Calculated properties

Within r²SCAN, an O atom (bonded to 2 Ga and 1 Zn; 2.58 Å from the defect) at an O vacancy (charge +2; the missing O was bonded to 1 Ga and 2 Zn; nearest metals Zn at 1.9 Å, Zn at 2.0 Å, Ga at 2.2 Å, Zn at 3.3 Å and Ga at 3.5 Å) in low-density a-InGaZnO₄ model with ρ = 5.24 g·cm⁻³ (remark: such values missed their lab check; a learned potential made the glass) is found to have a NQCC C_Q for ¹⁷O of -5.00 MHz and an asymmetry ηQ of the quadrupole coupling tensor of 0.73.